DFT results

ordered ZnSe0.8Te0.2 [I-4m2], -1% (100) biaxial strain by PBE+D3(BJ) => calculated smallest direct gap 1.009 eV
ordered ZnSe0.5Te0.5 [R3m] by PBE+D3(BJ) => calculated smallest direct gap 0.573 eV [expt.: ZnSe0.5Te0.5 (alloy, F-43m): band gap 2.12 eV]
CdZnGe2O6 [R3] by GGA-PBE => calculated smallest direct gap 2.082 eV
SnSSe [P21/m], -0.8% (100) biaxial strain by MACE-MPA-0+D3(BJ) (machine-learned potential) => energy relative to the unstrained cell 1.408 meV/atom, mean in-plane stress, positive in tension -1.212 GPa
Ga2InP2As [Imm2], uniaxially strained by -0.8% along [100] by PET-MAD-S 1.6 (machine-learned potential) => volume 23 Å³ per atom
ordered MnGa0.5Al0.5 [Pmmm], FM spin arrangement by RPBE => calculated band gap 0.0 eV
In2GaSb3 [Imm2] by MACE-MPA-0 (machine-learned potential) => volume 34 Å³ per atom
D03 TaW3 by GGA-PBEsol => volume 16 Å³ per atom
Ag2I3 [R-3c], at 8 gigapascals by GGA-PBE => density of states within about 0.2 eV of the Fermi level 0.805 states/eV per atom
W3CrO12 [Pmmm], using the W3MoO12 cell parameters by GGA-PBE (remark: doubtful) => density of states within about 0.4 eV of the Fermi level 0.392 states/eV per atom
La3YO6 [P3m1], +0.5% (0001) biaxial strain by GGA-PBE => lattice constant a 3.901 Å, lattice constant c 12.16 Å, density 6.232 g/cm³, mean distance to the nearest neighbour 2.389 Å, shortest distance from La to its first shell of neighbours 2.336 Å, longest distance from La to its first shell of neighbours 2.685 Å
Ba2TiSnO6 [Amm2], +2.4% strain along [100], no Poisson relaxation by GGA-PBEsol => energy relative to the unstrained cell 6.098 meV/atom, uniaxial stress, positive in tension 6.219 GPa